DFT results

## RbKAu2SeS (Amm2)
DFT (LDA) results
remark: doubtful: it includes the strain energy of another functional's geometry
mixing enthalpy with respect to Amm2 RbKAu2S2 and Amm2 RbKAu2Se2: 5.543 meV/atom